Simulation summary

formula, case, method, remark, result
an In vacancy near the interface of Al2O3 on cation-terminated In0.5Ga0.5As(001), "6.4 Å into the In0.5Ga0.5As from interface 2, the lower cation-terminated (001) face of In0.5Ga0.5As against Al2O3, at a site bonded to 4 As", HSE06, one site in one model; the defect moves or rebonds away from this site; this method missed its lab check, "isotropic hyperfine coupling constant A_iso of the 69Ga nucleus with the most spin density, charge state 0 814.9 MHz"
interstitial H at the interfaces of SiO2 on both polar surfaces of Al0.25Ga0.75N, "2.4 Å into the amorphous SiO2 from interface 1, the metal face, (0001), of Al0.25Ga0.75N against SiO2, bonded to 1 O at charge +1, bonded to 1 Al + 1 Si at charge -1", HSE06, "one site in one model; the H stays a proton, with its electrons on the stack's own atoms; this method missed its lab check", "isotropic hyperfine coupling constant A_iso of the 69Ga nucleus with the most spin density, charge state 0 4079.1 MHz"
V_N + 2H defect close to the interface of Si3N4 on the polar faces of GaN, "interface 1, GaN (0001) (Ga face)/amorphous Si3N4, d = 1.5 Å into the Si3N4", HSE06, one site in one model; the passivant doesn't stay bonded at the defect; the defect moves or rebonds away from this site; this method missed its lab check, "isotropic hyperfine coupling constant A_iso of the 69Ga nucleus with the most spin density, charge state +2 1257.8 MHz"
V_As near the HfO2/GaAs(110) interface, "depth 7.1 Å into GaAs from interface 1 (top GaAs(110)/HfO2 interface), bonded to 4 Ga", HSE06, one site in one model; the defect moves or rebonds away from this site; this method missed its lab check, "isotropic hyperfine coupling constant A_iso of the 69Ga nucleus with the most spin density, charge state -2 679.7 MHz"
O vacancy plus H close to the interface between Al2O3 and the (0001) face of GaN, "interface 1, GaN (0001) (Ga face)/amorphous Al2O3, d = 1.1 Å into the Al2O3", HSE06, one site in one model; the passivant doesn't stay bonded at the defect; this method missed its lab check, "isotropic hyperfine coupling constant A_iso of the 69Ga nucleus with the most spin density, charge state +2 1659.4 MHz"